Computed values

ZrGe3 (space group Cmcm, no. 63) by r²SCAN -> E_form -0.37 eV atom⁻¹
Y2AgSe (space group R-3m, no. 166) by r2SCAN+rVV10 -> wavelength of the dip in R(λ) 580 nm, reflectivity at the dip wavelength 29 %